[DFT (r2SCAN)] orthorhombic ZnV (Cmme), (001) slab, slab: large: r2SCAN-calculated oxygen adsorption energy ΔE_O = 0.38 eV
[DFT (r2SCAN)] tetragonal Co₆GeSi (P4/mmm), (112) slab, slab: large: r2SCAN-calculated oxygen adsorption energy ΔE_O = -0.26 eV
[DFT (r2SCAN)] tetragonal Bi₂Na₄S (I4/mmm), (101) slab: r2SCAN-calculated oxygen adsorption energy ΔE_O = -0.15 eV, r²SCAN adsorption energy of CO = -0.26 eV, r2SCAN adsorption energy of O relative to that of CO = 0.11 eV
[DFT (r2SCAN)] Cu3SeCl2 (Imm2), (010) surface, slab: large: r2SCAN-calculated oxygen adsorption energy ΔE_O = 2.12 eV, r²SCAN adsorption energy of OOH = 4.21 eV, r2SCAN adsorption energy of O relative to that of OOH = -2.09 eV
[DFT (r2SCAN)] Fe5Ge2B (I4/mcm), (100) surface: r2SCAN-calculated oxygen adsorption energy ΔE_O = -0.49 eV
[DFT (r2SCAN)] FeB-type hafnium monosilicide (Pnma), (210) slab: r2SCAN-calculated oxygen adsorption energy ΔE_O = -1.66 eV
[DFT (r2SCAN)] orthorhombic Ag₅CuPt₃ (Cmcm), (001) slab, slab: large: r2SCAN-calculated oxygen adsorption energy ΔE_O = 1.34 eV, r²SCAN adsorption energy of OH = 0.48 eV, r2SCAN adsorption energy of O relative to that of OH = 0.86 eV
[DFT (r2SCAN)] Ti4NiCd2 (I4/mmm), (001) surface, slab: large: r2SCAN-calculated oxygen adsorption energy ΔE_O = 0.41 eV
[DFT (r2SCAN)] hexagonal TaScN₂ (P6₃/mmc), (101̄0) slab, slab: large: r2SCAN-calculated oxygen adsorption energy ΔE_O = -2.86 eV
[DFT (r2SCAN)] monoclinic In₂Au₅AgPd₁₀Ti₂ (C2/m), (001) slab, slab: large: r2SCAN-calculated oxygen adsorption energy ΔE_O = 2.55 eV, r²SCAN adsorption energy of OOH = 4.37 eV, r2SCAN adsorption energy of O relative to that of OOH = -1.83 eV
[DFT (r2SCAN)] TaMn2Co3Sb3 (Imm2), (010) surface, slab: large: r2SCAN-calculated oxygen adsorption energy ΔE_O = -0.82 eV
[DFT (r2SCAN)] Mn2Co2NiGeSb (Pmn21), (010) surface, slab: large: r2SCAN-calculated oxygen adsorption energy ΔE_O = -0.67 eV
[DFT (r2SCAN)] CoPd (P4/nmm), (001) surface, slab: large: r2SCAN-calculated oxygen adsorption energy ΔE_O = 1.11 eV
[DFT (r2SCAN)] FeCo11 (P-3m1), (0001) surface, slab: large: r2SCAN-calculated oxygen adsorption energy ΔE_O = -0.51 eV
[DFT (r2SCAN)] Ni43Au14BeSi (P3), (0001) surface, slab: large: r2SCAN-calculated oxygen adsorption energy ΔE_O = 2.82 eV, r²SCAN adsorption energy of OOH = 4.46 eV, r2SCAN adsorption energy of O relative to that of OOH = -1.63 eV
[DFT (r2SCAN)] tetragonal AgV₃ (P4/nmm), (001) slab, slab: large: r2SCAN-calculated oxygen adsorption energy ΔE_O = 0.14 eV